Simulation summary

r2SCAN gives FeN (iron mononitride) (F-43m) an effective hole mass m_h* along the direction of largest mass of 0.68 mₑ, an energy separation between the highest and second-highest valence bands at the VBM k-point of 0.82 eV, a smallest vertical gap to the next band up among states near the conduction band edge of 0.77 eV, a minimum splitting between the top two valence bands near the VBM of 0.60 eV, a magnitude of the exchange splitting of the conduction band edge of 0.00 eV and an absolute VBM offset between spin channels of 0.00 eV.
r2SCAN predicts that BaCN2 (barium carbodiimide) (R-3m) has an effective hole mass m_h* along the direction of largest mass of 1.953 mₑ and an energy separation between the highest and second-highest valence bands at the VBM k-point of 0.00 eV.
r2SCAN+rVV10 predicts that Ag3TeI (Pmmn) has an effective hole mass m_h* along the direction of largest mass of 3.63 mₑ, an energy separation between the highest and second-highest valence bands at the VBM k-point of 0.80 eV, a smallest vertical gap to the next band up among states near the conduction band edge of 0.46 eV, a minimum splitting between the top two valence bands near the VBM of 0.46 eV and an average effective mass of the heavier carrier of 0.54 mₑ.
r2SCAN+rVV10 gives ScHgAsI2 (P3m1) an effective hole mass m_h* along the direction of largest mass of 10.66 mₑ, an energy separation between the highest and second-highest valence bands at the VBM k-point of 0.00 eV, a smallest vertical gap to the next band up among states near the conduction band edge of 1.08 eV and a minimum splitting between the top two valence bands near the VBM of 0.00 eV.
r2SCAN+rVV10 predicts that Ag3LiBr4 (Pm-3m) has an effective hole mass m_h* along the direction of largest mass of 0.73 mₑ, an energy separation between the highest and second-highest valence bands at the VBM k-point of 0.00 eV, a smallest vertical gap to the next band up among states near the conduction band edge of 0.67 eV, a minimum splitting between the top two valence bands near the VBM of 0.00 eV, a maximum electron or hole effective mass over all directions of 0.73 mₑ and a max(m*_DOS,e, m*_DOS,h) of 2.46 mₑ.
r2SCAN+rVV10 predicts that In2AgTe3I (P1) has an effective hole mass m_h* along the direction of largest mass of 3.25 mₑ, an energy separation between the highest and second-highest valence bands at the VBM k-point of 0.13 eV, a smallest vertical gap to the next band up among states near the conduction band edge of 0.68 eV, a minimum splitting between the top two valence bands near the VBM of 0.08 eV, a magnitude of the exchange splitting of the conduction band edge of 0.00 eV and an absolute VBM offset between spin channels of 0.00 eV.
r2SCAN predicts that CdLiRbO2 (C2/m) has an effective hole mass m_h* along the direction of largest mass of 12.29 mₑ, an energy separation between the highest and second-highest valence bands at the VBM k-point of 0.15 eV, a smallest vertical gap to the next band up among states near the conduction band edge of 1.91 eV, a minimum splitting between the top two valence bands near the VBM of 0.01 eV, a magnitude of the exchange splitting of the conduction band edge of 0.00 eV and an absolute VBM offset between spin channels of 0.00 eV.
r2SCAN gives CuTlO (I-4m2) an effective hole mass m_h* along the direction of largest mass of 3.614 mₑ, an energy separation between the highest and second-highest valence bands at the VBM k-point of 0.00 eV and an average effective mass of the heavier carrier of 1.95 mₑ.